- Ru-Ni compound Ru3Ni in No. 25: DFT (r2SCAN) volume 12.9 Å³ per atom
- C3H3BrN2O3 in P21/m: r2SCAN+D3(BJ) volume 11.8 Å³ per atom
- CrCuAl in I4mm: DFT-PBEsol (remark: not the ground state; doubtful) density of states within about 0.2 eV of the Fermi level 0.786 states/eV per atom, mean Fermi velocity 2.549 10⁵ m/s, elastic constant C11 319.8 GPa, elastic constant C12 57.19 GPa, elastic constant C13 134.4 GPa, elastic constant C33 234.9 GPa
- Sc2Si4O11 in No. 2, uniaxially strained by +1.6% along [100]: rev-vdW-DF2 electron effective mass 1.18 electron masses